Calculated properties

compound, case, functional, remark, result
"H2S/zb-ZnS(110) (one molecule per top-layer Zn, 1/3 dissociated into SH and H)", "band of the S-H stretch of hydrogen-bonded SH2 bonded to Zn (the lower in wavenumber of 2 such; one mode per cell) at the reacting site after the step S-H* + MoO2Cl2 → S-MoO2Cl* + HCl, simulation cell of 1.2 nm²", rev-vdW-DF2, the product may have lower forms, harmonic frequency 2182 cm⁻¹
the reaction Ti(N(CH3)2)2Cl2* + Si* → Ti(N(CH3)2)2Cl* + SiCl* on Si-terminated C49-TiSi2(021) (axes a < c < b), -, harmonic transition-state theory on r2SCAN+rVV10//rev-vdW-DF2, the same calculation in rev-vdW-DF2 missed its lab check on barriers, "log10(k_f/s⁻¹) at 200 °C, per site at unit coverages 5.5; log10(k_f/s⁻¹) at 300 °C, per site at unit coverages 6.6; log10(k_f/s⁻¹) at 400 °C, per site at unit coverages 7.4; log10 of the backward rate constant in site⁻¹ s⁻¹ at 300 °C and unit coverages 4.5"
protolytic cleavage of a ligand from RuF5 by (CH3)3CNH2 yielding Ru((CH3)3CNH)F4 and HF in the gas phase, -, PW6B95-D3(BJ)//ωB97X-D3(BJ), the same calculation in ωB97M-V missed its lab check on activation energies; spin-contaminated, "enthalpy of activation at 298 K (doublet pathway, from separated reactants) -41.5 kJ mol⁻¹"
a 3-atom Rh cluster on bare monoclinic ZrO2(-111), "lowest form found, unreacted with the surface", GGA-PBEsol, the same calculation in r2SCAN+rVV10 missed its lab check, formation energy per atom with respect to bulk metal 2.52 eV; binding energy per atom relative to free atoms (positive = bound) 4.15 eV
beta-silicon nitride, "substitutional Tc on the Si site (Tc(Si)), charge +1, spin 1, about Cs symmetry, nucleus: Tc with 4 N at 1.83 to 1.92 Å, part of the defect and with the most spin", HSE, not checked against measurements, eQV_zz/h for the technetium-99 nucleus 19.6 MHz; EFG asymmetry parameter η 0.78
"hydroxylated monoclinic HfO2(-111), with 2.3 terminal OH and 2.3 bridging OH per nm²", "N atom (in C6H19N3OTa; bonded to 2 C and Ta; accepting an H bond from O; one of 2 alike) of the adsorbed product of the step O-Ta(NMe2)4* + H2O → O-Ta(NMe2)3(OH)* + HNMe2 (earlier: Ta(NMe2)5 binds at O-H and loses NMe2 as HNMe2), coverage 0.76 per nm²", r2SCAN+rVV10, the product may have lower forms, distance from N to its nearest bonded C neighbour 1.45 angstrom; max. N-C bond distance 1.46 angstrom; length of the N–Ta bond 2.04 angstrom; H···A contact length of the accepted hydrogen bond (D = O) 2.23 angstrom; perpendicular height above the outermost heavy atom of the adsorbate-free substrate 2.2 angstrom
SiHCl2* on Si-terminated CoSi2(111) precovered by CO* at 3.6 nm⁻², A = 1.12 nm², rev-vdW-DF2, -, total net Bader charge summed over the adsorbate atoms -0.08 e; change in work function due to adsorption 0.16 eV; highest adsorbate normal-mode frequency (harmonic approximation) 2104 cm⁻¹
Si3N4 on the polar faces of GaN, Si atom (bonded to 3 N at 1.76 to 1.85 Å and 1 Si at 2.58 Å; 1.7 Å from the defect's centre; 4.5 Å into the amorphous Si3N4 from the interface at the Ga face (0001) of GaN) at an N vacancy (charge -1; 3.4 Å into the amorphous Si3N4 from the interface at the Ga face (0001) of GaN) in a stack, PBEsol ΔSCF on HSE06 geometries, atoms' shifts narrowly missed their lab check; one small model of the interface; the frozen core made Si's shifts 12% too large in test molecules, "defect-induced shift in the Si 2p binding energy of the same atom -1.74 eV; initial-state term of ΔE_B(Si 2p) relative to the same atom in the defect-free model -1.17 eV; Si 2p ΔBE, final-state part (with defect minus without, same atom) -0.57 eV"
reactant complex for gas-phase abstraction from Zn(CH3)2 by NH2 to give Zn(CH2)(CH3) and NH3, total electron spin 1/2, ωB97X-D3(BJ), -, "ΔS(298 K, 1 bar) relative to separated reactants -96.0 J/(mol K); r_Zn–N (extra reactant–reactant bond) 1.83 angstrom; MBO of the extra Zn–N bond between the two reactants 0.98; Hirshfeld charge of the first reactant fragment 0.30 e; spin density summed over the first reactant's atoms 0.98"
AlH3(N(CH3)3)* on F-precovered Rh(111) (9.9 F/nm²), A = 1.01 nm², optB88-vdW//rev-vdW-DF2, the same calculation in rev-vdW-DF2 missed its lab check on clean surfaces; an adsorbed state may be short-lived; it may split as it lands, adsorption energy E_ads (negative = bound) -3.49 eV; ΔΔE_ads vs. clean surface (positive = weaker binding) 0.35 eV
aqueous [Cd(C2H7NO)(OH)(H2O)4]⁺ ion, "octahedral, singlet, ligand bound by 1 amine N, protonated at alcohol O; ligand, in any protonation state: ethanolamine", B3LYP-D4/C-PCM with no outer waters, -, highest normal-mode frequency (harmonic) 3833 cm⁻¹
amorphous In-Ga-O with In:Ga = 1:5, "O atom (bonded to 3 Ga; 3.89 Å from the defect) at an O vacancy (charge +2; the missing O was bonded to 3 Ga; nearest metals Ga at 1.9 Å, Ga at 2.2 Å, Ga at 2.8 Å, Ga at 3.0 Å and Ga at 3.3 Å)", r²SCAN, "not checked against measurements; a learned potential made the glass; includes a lasting rearrangement of the glass; without the cell's charged background, about 0.2 eV higher per unit of positive charge; with the core hole its sign may differ", initial-state O 1s binding energy relative to the average for oxygen in the defect-free film -0.31 eV; defect-induced initial-state shift in the O 1s binding energy of the same atom -0.72 eV
surface reaction SiH4* → SiH3* + H* on nickel-terminated δ-Ni2Si(100) (axes b < a < c) precovered with 13.4 silicon atoms/nm², A = 1.05 nm², RPBE//rev-vdW-DF2, "the surface itself rearranges; the reactant is unbound in this method, so this means little", activation energy from the adsorbed reactant 0.68 eV
gaseous NbOCl3, name: trichlorooxoniobium, binary-encounter-Bethe (BEB) theory on G0W0 levels//ωB97X-D3(BJ), not checked against measurements, total electron impact ionisation cross-section at 200 eV 11.8 Å²; total electron impact ionisation cross-section at 500 eV 6.95 Å²; total electron impact ionisation cross-section at 1000 eV 4.22 Å²
α-gallium(III) nitride, "Fe–Li defect pair (Fe(Ga)–Li(i)), charge 0, spin 2, about Cs symmetry, nucleus: Fe with 4 N at 1.97 to 2.15 Å and 1 Li at 2.33 Å, part of the defect and with the most spin", HSE, -, spin-up minus spin-down electron count in the atom's Voronoi cell 3.626 electrons; PAW-sphere s spin population of the atom 0.027 electrons; N_p↑ − N_p↓ in the atom's PAW sphere 0.063 electrons; d-projected spin magnetization within the atom's PAW sphere 3.432 electrons
cubic boron arsenide, "migration of the Ta interstitial, path: the lowest for long-range travel, charge +1", HSE, not checked against measurements, "ΔP_min, lowest principal value of the transition-state elastic dipole tensor less the orientational average of the ground-state one (P > 0 for expansion) -10.2 eV; second-largest eigenvalue of the migration dipole tensor P_sad − ⟨P_gs⟩, ground state averaged over its orientations, positive sign for dilation 0.8 eV; largest principal value of the saddle-point elastic dipole tensor relative to the orientationally averaged ground-state dipole tensor (positive for lattice expansion) 19.2 eV"